## BP (No. 194)
rev-vdW-DF2 results
a-axis length: 3.210 Å
unit cell dimension c: 7.103 Å
theoretical density: 2.189 g/cc
average nearest-neighbor distance: 1.853 Å
shortest P nearest-neighbour distance: 1.853 Å
longest P bond length in the first coordination shell: 1.853 Å
experimental value: BP (cubic, F-43m): density = 2.97 g/cm³

## MnFePtNi5 (Immm)
DFT (PBEsol) results
a-axis length: 7.115 Å
b-axis length: 7.162 Å
unit cell dimension c: 7.164 Å
theoretical density: 10.90 g/cc
average nearest-neighbor distance: 2.478 Å

## InGaPAs (No. 160), +1.5% [0001] uniaxial strain
DFT (PBEsol) results
a-axis length: 4.055 Å
unit cell dimension c: 20.42 Å
theoretical density: 4.974 g/cc
average nearest-neighbor distance: 2.481 Å
shortest Ga nearest-neighbour distance: 2.451 Å
longest Ga bond length in the first coordination shell: 2.461 Å

## Na₂AuP (No. 63)
DFT (PBE) results
a-axis length: 8.750 Å
b-axis length: 6.786 Å
unit cell dimension c: 5.965 Å
theoretical density: 5.137 g/cc
average nearest-neighbor distance: 2.672 Å
shortest P nearest-neighbour distance: 2.408 Å